First-principles data

Q: What does ωB97X-D3(BJ) give for the reactant complex of the gas-phase reaction MoF6 + Si(NH2)(OSiH3)3 → Mo(NHSi(OSiH3)3)F5 + HF (singlet; second reactant: a molecular model of an amino group on oxide; surface modeled: silicon oxynitride)?
A: The Mo-F distance (bond that the reaction breaks) is 1.86 Å, the Mo-F Mayer bond order (bond that the reaction breaks) is 0.96, the H-N distance (bond that the reaction breaks) is 1.02 Å, the H-N Mayer bond order (bond that the reaction breaks) is 0.91, the Mo-N distance (bond that the reaction forms) is 2.25 Å and the Mo-N Mayer bond order (bond that the reaction forms) is 0.62.

Q: What does LDA give for a bilayer of H-MoSTe (S-Mo-Te from the bottom) on WSe2 sliding from AbA BcB to AbA CaC stacking (sites lettered from the bottom, anions in capitals, strained to a common lattice) (remark: not checked against measurements)?
A: The lattice constant is 3.271 Å, the change in the electrostatic potential step (vacuum above minus below) is 194.1 mV, the switchable 2D polarization (half the magnitude of the change in the vertical dipole per area) is 0.859 pC/m, the sliding barrier (out of AbA BcB stacking) is 29.01 meV per unit cell, the sliding barrier per area (out of AbA BcB stacking) is 3.130 meV/Å² and the sliding barrier (out of AbA CaC stacking) is 14.94 meV per unit cell.

Q: What does r2SCAN with HSE06 band edges give for substitutional P on the C site (PC) in zinc-blende carborundum (using elemental reference phases for the atomic chemical potentials) (remark: not converged with the cell's size; not checked against measurements)?
A: The formation energy with Fermi level in mid gap is 1.25 eV and the most stable charge with Fermi level in mid gap is 1 e.

Task: estimate the transition-state theory with Eckart tunneling on ωB97M-V//ωB97X-D3(BJ) result for WCl5 + (CH3)2NNH2 → W(CH3N(CH3)NH)Cl4 + HCl (protonolysis, gas phase) (remark: this method missed its lab check on rates; overstated, as the saddle lies below the reactants; strong spin-orbit coupling is left out).
Answer: log10 of the reaction probability per collision (100 °C, high-pressure limit) -1.6, log10 of the reaction probability per collision (200 °C, high-pressure limit) -2.6, log10 of the reaction probability per collision (300 °C, high-pressure limit) -3.2 and log10 of the reaction probability per collision (400 °C, high-pressure limit) -3.5

Q: What does ωB97X-D3(BJ) give for gaseous RuCpEt(CO)2⁻ (doublet, anion of: dicarbonyl(cyclopentadienyl)(ethyl)ruthenium)?
A: The zero-point energy is 4.479 eV.

Task: estimate the transition-state theory on r2SCAN+rVV10 result for the reaction Si-H* + Si2Cl6 → Si-Si(SiCl3)Cl2* + HCl (ligand exchange on a hydrogen-ended surface; SiCl3 = trichlorosilyl) on Si(100)-(2×1):H, one H per surface dimer atom (in-plane supercell area 1.18 nm²) (remark: not checked against measurements).
Answer: log10 of the rate of crossing the barrier in s⁻¹ (from the gas at 1 Torr, per free site, 100 °C) -18.7, log10 of the rate of crossing the barrier in s⁻¹ (from the gas at 1 Torr, per free site, 200 °C) -14.6, log10 of the rate of crossing the barrier in s⁻¹ (from the gas at 1 Torr, per free site, 300 °C) -11.8, log10 of the rate of crossing the barrier in s⁻¹ (from the gas at 1 Torr, per free site, 400 °C) -9.9, log10 of the rate constant of crossing the barrier in s⁻¹ (from the adsorbed state, 100 °C) -11.6 and log10 of the rate constant of crossing the barrier in s⁻¹ (from the adsorbed state, 200 °C) -6.4

Task: estimate the optB88-vdW//rev-vdW-DF2 result for the reaction CCCHO* → CCCO* + H* on Ru(10-15) (remark: not checked against measurements).
Answer: reaction energy (each species adsorbed separately) -0.10 eV

Q: What does scalar-relativistic r2SCAN give for an isolated neutral Ga–Te atom pair (different orbitals for different spins, lowest state found)?
A: The net number of unpaired spins (0.3 Å apart) is 1, the net number of unpaired spins (0.35 Å apart) is 1, the net number of unpaired spins (0.45 Å apart) is 3, the net number of unpaired spins (0.5 Å apart) is 3, the net number of unpaired spins (0.6 Å apart) is 1 and the net number of unpaired spins (0.7 Å apart) is 1.

Q: What does ωB97M-V/SMD//B3LYP-D4 give for the second intermediate in the aqueous cleavage of the Si-Si bond of SiH(OH)-Si on an edge of a ten-atom cage cut from silicon and capped with H, as on a (100) face (a cluster model of silicon) by HF2⁻ (3 further explicit waters, etchant at 1 mol/L, associative path; at this point: with the bond broken and a new group on the center)?
A: The intrinsic atomic orbital charge on the central Si is 1.29 e, the intrinsic atomic orbital charge on the leaving Si is -0.38 e and the Si-F Wiberg bond order (new bond) is 0.60.

Task: estimate the ωB97M-V/SMD//B3LYP-D4 result for Si–O scission in Si(OH)3-OH(aq) by HF + H3O⁺ (with 3 extra water molecules treated explicitly, 1 mol L⁻¹ preassembled etchant, via an associative pathway) (remark: this method missed its lab check).
Answer: Gibbs energy barrier at 25 °C (largest rise from the reactants or any minimum reached first) 59.3 kJ/mol and log10 of the Eyring rate per bond in s⁻¹ (25 °C, 1 mol/L of preassociated etchant) 2.4

Q: What does r2SCAN+rVV10 give for SiH(NMe2)3 adsorbed on TiN(111), with a full layer of O in the places of the next N (non-dissociative adsorption, θ = 1.08 nm⁻²) (remark: an idealized termination; at best metastable, as a reacted form is lower in r2SCAN+rVV10; a bond of the surface opens)?
A: The shortest bond from adsorbate N to surface Ti is 2.26 Å, the largest change in Si-N bond length on adsorption is 0.054 Å, the largest change in C-N bond length on adsorption is 0.040 Å and the largest change in C-H bond length on adsorption is -0.013 Å.

Q: What does LDA give for the α-PbO2 form of TiO2 co-doped on the Ti sublattice with 2 In and 1 W per 8 formula units (most stable arrangement identified, cell fully relaxed at 0 GPa) (remark: the same calculation in r2SCAN+rVV10 missed its lab check; these methods wrongly put other TiO2 phases below rutile; the α-PbO2-type cell's phonons weren't tested)?
A: The energy relative to the rutile phase is -87.6 meV per formula unit.

Q: What does CCSD(T)//ωB97X-D3(BJ) give for the reaction RuO2F(g) + e⁻ → RuO2⁻(g) + F(g) (remark: not checked against measurements; some of this molecule's thresholds have a large triples correction)?
A: The thermochemical threshold energy at 0 K is 1.86 eV.

Q: What does HSE06 give for Cl_S point defect in suspended monolayer 2H-MoS2 (remark: a lower bound, as the guest's own compounds aren't counted; not checked against measurements)?
A: The formation energy when neutral (Mo-rich, with Cl from Cl2 gas) is -0.15 eV and the formation energy when neutral (S-rich, with Cl from Cl2 gas) is 1.31 eV.

Task: estimate the HSE06-D3//r2SCAN+rVV10 result for acetic acid adsorbed on GaN(0001), with NH2 on three in four of the top Ga atoms and NH3 on the rest (coverage 0.95 per nm², reacted: split into C2H3O2 (unbound) and H (on N), 1 O-H bond opened) (remark: not checked against measurements; the slab has an unscreened polarization field; other products may be lower).
Answer: reactive adsorption energy from the gas (negative if exothermic) -0.78 eV

Q: What does ωB97M-V//ωB97X-D3(BJ) (ωB97X-V for some structures) give for the gas-phase reaction MoOCl4 + B(OH)(OSiH3)2 → Mo(OB(OSiH3)2)(OH)Cl4 (second reactant: a molecular model of boron's hydroxyl; surface modeled: silica)?
A: The Eckart tunneling factor at the highest transition state (100 °C) is 3.7, the Eckart tunneling factor at the highest transition state (200 °C) is 2.1, the Eckart tunneling factor at the highest transition state (300 °C) is 1.7 and the Eckart tunneling factor at the highest transition state (400 °C) is 1.4.

Q: What does HSE06 give for Cu in an interstitial position (Cu_i) in beta-gallia in C2/m, No. 12 (in the lowest-energy configuration along its migration path) (remark: a rival form or path lies close; not checked against measurements)?
A: The relaxation volume (charge +2, Fermi level at the valence band top) is 13.2 Å³ and the relaxation volume (charge +2, Fermi level at the conduction band bottom) is 28.0 Å³.

Task: estimate the rev-vdW-DF2//r2SCAN+rVV10 result for benzotriazole adsorbed on amorphous SiO2 with 4.1 OH per nm² (non-dissociative adsorption, θ = 0.69 nm⁻²) (remark: the same calculation in r2SCAN+rVV10 missed its lab check; one small patch, and a learned potential made the glass; the surface is metastable, as it has a lower form).
Answer: adsorption energy (negative if bound) -1.39 eV

Q: What does r²SCAN give for polar orthorhombic (Pca21) Hf0.5Zr0.5O2 ((111) film at +3% biaxial strain, one quasi-random Hf16Zr16O64 cell) (remark: not checked against measurements)?
A: The mean static permittivity (at fixed strain) is 29.3, the static permittivity normal to the film (at fixed strain) is 27.1, the mean optical permittivity is 4.84, the static permittivity along the long axis a (at fixed strain) is 21.7, the static permittivity along b (at fixed strain) is 32.1 and the static permittivity along the polar axis c (at fixed strain) is 34.2.

Q: What does r²SCAN give for the vacancy–H complex (Vac_P–H_i) in zinc-blende indium(III) phosphide in F-43m, No. 216 (most stable geometry for each charge state)?
A: The lowest principal value of the elastic dipole (positive if it expands the crystal) (charge +2, Fermi level at the valence band top) is 4.5 eV, the middle principal value of the elastic dipole (positive if it expands the crystal) (charge +2, Fermi level at the valence band top) is 5.7 eV and the highest principal value of the elastic dipole (positive if it expands the crystal) (charge +2, Fermi level at the valence band top) is 5.7 eV.

Task: estimate the harmonic transition-state theory on optB88-vdW//rev-vdW-DF2 result for the reaction C2H5* → CH3* + CH2* on Co(0001) (remark: the same calculation in rev-vdW-DF2 missed its lab check on barriers).
Answer: log10 of the forward rate constant in s⁻¹ (200 °C) 3.2, log10 of the forward rate constant in s⁻¹ (300 °C) 5.0, log10 of the forward rate constant in s⁻¹ (400 °C) 6.3 and log10 of the backward rate constant in s⁻¹ (300 °C, per site at unit coverages) 4.6

Q: What does r2SCAN+rVV10 give for a 5-layer stack of WS2 in AbA BcB CbC BaB AcA stacking (site order: bottom to top, uppercase = anion) (remark: not checked against measurements)?
A: The conduction band minimum relative to the vacuum above (at 0.53 of the way from Γ to K) is -4.176 eV, the share of the conduction band minimum on layer 1 from the bottom is 16 %, the share of the conduction band minimum on layer 2 from the bottom is 34 %, the share of the conduction band minimum on layer 3 from the bottom is 35 %, the share of the conduction band minimum on layer 4 from the bottom is 12 % and the share of the conduction band minimum on layer 5 from the bottom is 2 %.

Q: What does PBE0-D3(BJ) give for gaseous [CuMe]2?
A: The dipole moment is 4.53 D, the HOMO energy is -5.81 eV, the theoretical HOMO-LUMO gap is 3.44 eV, the zero-point energy is 184.6 kJ/mol, the standard entropy at 298 K is 372 J/(mol K) and the harmonic wavenumber of the strongest infrared band is 3015 cm-1.

Task: estimate the r2SCAN on HSE06 geometries result for substitutional P on the O site (PO) in alpha-aluminium oxide (charge 0, spin 1/2, about C2 symmetry, nucleus: Al with 5 O at 1.78 to 2.12 Å and 1 P at 2.12 Å, 2.12 Å from the atom with the most spin, mean of 2 alike).
Answer: quadrupole coupling eQVzz/h of ²⁷Al -17.7 MHz and net spin on the atom (in its Voronoi cell) 0.002 electrons